DFT results

Q: What does r2SCAN+rVV10//rev-vdW-DF2 give for the decomposition of surface-bound CH3CH(CH3)OH to surface-bound CH3CH(CH3)O and H on Mo(110) with 10.7 coadsorbed O atoms per nm² (1.12 nm² surface supercell) (remark: the same calculation in rev-vdW-DF2 missed its lab check on clean surfaces' barriers; the layer has a lower arrangement that the search missed)?
A: The Ea from the adsorbed reactant is 0.76 eV and the transition-state destabilisation relative to the clean surface, both energies referenced to the gas (positive = less stable) is 0.14 eV.

Task: estimate the RPBE//rev-vdW-DF2 result for adsorbed Ru(CO)5 splitting into adsorbed Ru(CO)4 and adsorbed CO on the Al-terminated (100) facet of RuAl, precovered with 3.1 CH3CH(CH2)CH3 nm⁻² (1.61 nm² surface supercell) (remark: the reactant is unbound in this method, so this means little).
Answer: Ea from the adsorbed reactant 0.84 eV

Task: estimate the optB88-vdW//rev-vdW-DF2 result for the reaction Rh(acac)(CO)2* → Rh(CH3C(O)CHC(CH2)O)(CO)2* + H* on Rh(211) precovered with 1.7 acac per nm² (1.78 nm² cell, acac: acetylacetonate) (remark: the same calculation in rev-vdW-DF2 missed its lab check on clean surfaces' barriers).
Answer: Ea from the adsorbed reactant 1.23 eV

Task: estimate the RPBE//rev-vdW-DF2 result for the surface reaction Al(Me-amd)(CH3)* ⟶ Al(CH3)* + Me-amd* on an Al-terminated NiAl(100) slab (Me-amd: N,N'-dimethylacetamidinate).
Answer: Ea from the adsorbed reactant 0.51 eV

Task: estimate the optB88-vdW//rev-vdW-DF2 result for O transfer to the surface (MoO2Br2* → MoOBr2* + O*) on the Si-terminated Mo3Si(110) slab with a preadsorbed H layer of 14.8 atoms nm⁻² (1.35 nm² surface supercell) (remark: the same calculation in rev-vdW-DF2 missed its lab check on clean surfaces' barriers; the layer rearranges into a higher form than its reference, and a lower one may exist; the barrier may be too high, as the path starts above the reactants' lowest state).
Answer: Ea from the adsorbed reactant 1.29 eV

Q: What does r2SCAN+rVV10//rev-vdW-DF2 give for the dissociation of adsorbed Rh(CH2CHCH2)(CO)2 into adsorbed Rh(CO)2 and CH2CHCH2 on the Al/Rh-terminated RhAl(110) surface bearing 4.0 C2H5 per nm² (1.01 nm² surface supercell) (remark: the same calculation in rev-vdW-DF2 missed its lab check on clean surfaces' barriers; the layer rearranges into a higher form than its reference, and a lower one may exist; DFT didn't follow the whole path)?
A: The Ea from the adsorbed reactant is 1.37 eV.

Q: What does optB88-vdW//rev-vdW-DF2 give for CH3NCH* → CH2NCH* + H* on Pt(111) (remark: the same calculation in rev-vdW-DF2 missed its lab check)?
A: The Ea from the adsorbed reactant is 0.94 eV.

Q: What does rev-vdW-DF2 give for RuCl2(CO)3* → RuCl2(CO)2* + CO* on Ru(0001) precovered with 7.9 O atoms/nm² (1.02 nm² surface supercell) (remark: this method missed its lab check on clean surfaces' barriers)?
A: The Ea from the adsorbed reactant is 0.52 eV, the saddle-point energy with respect to the gaseous reactant is -2.34 eV and the transition-state destabilisation relative to the clean surface, both energies referenced to the gas (positive = less stable) is 2.29 eV.